DFT results

| crystal | space group | theory | electronic density of states near the Fermi level (within about 0.4 eV) [states/eV per atom] |
|---|---|---|---|
| trigonal Ti₁₀Ga₆N | P-31m, #162 | vdW-DF3-opt2 | 0.928 |
| rhombohedral Y₄AuCu₂Zn | R-3m, #166 | DFT-HSE06 | 0.553 |